HISS gives a Si dangling bond backed by two C and one N near the nitrided SiO2/4H-SiC(11-20) interface (0.6 Å into the 4H-SiC from interface 1, total charge 0, reaction: Si-H + NH3 → Si-NH2 + H2) (remark: one path at one site in one model; a lower spin state wasn't relaxed; not checked against measurements) an energy barrier from the initial state to the transition state of 4.14 eV and a back-reaction barrier, Eb,rev of 4.77 eV.